La15Cu16InO48 [R3], element: In
functional: r²SCAN+U
principal component of the electric field gradient at the indium nucleus: 10.37 10²¹ V/m²
EFG asymmetry parameter η at In: 0.00
C_Q(¹¹⁵In): 193.6 MHz
highest ¹¹⁵In NQR frequency: 32.3 MHz